Simulation summary

With DFT (r2SCAN), we obtain for NaCl-type InP a cell length a of 5.492 angstrom.

With DFT (r2SCAN), we obtain for the (101) surface of La3W2N6 (I4/mmm) (3.9 Å film) a density of states within about 0.2 eV of the Fermi energy of 0.353 states/eV per atom.

Calculations on the (101) surface of Zr5NiZn4 (P4/mmm) (9.6 Å thick) with BEEF-vdW yield a computed energy gap of 0.0 eV.

Calculations on the (101) surface of HfTi2Si2 (P4/mbm) (9.0 Å thick) with DFT (r2SCAN) yield a surface energy σ of 2.4 J/m2.